Computed values

β-gallium sesquiselenide [Cc, no. 9], P-on-Ga substitution (PGa) (site 2 of 2), on 1 of 12 sublattice sites by GAM (remark: doubtful: it includes the strain energy of another functional's geometry) -> ΔE_sub 2.2 eV
hexagonal Al₆Sr₅ [P6̄m2, no. 187], Ba-on-Sr substitution (BaSr) (14-fold site), on 1 of 20 sublattice sites by GGA-PBEsol -> ΔE_sub 0.0 eV
trigonal Ag₅In₃ [P3m1, no. 156], Pt-on-Ag substitution (PtAg) (site 3 of 5), on 1 of 20 sublattice sites by GGA-PBEsol (remark: doubtful) -> ΔE_sub 0.2 eV
tetragonal Bi₂IO₄Yb [P4/mmm, no. 123], S-on-O substitution (SO), on 1 of 16 sublattice sites by GGA-PBEsol (remark: doubtful: two programs disagree under PBEsol) -> ΔE_sub 3.3 eV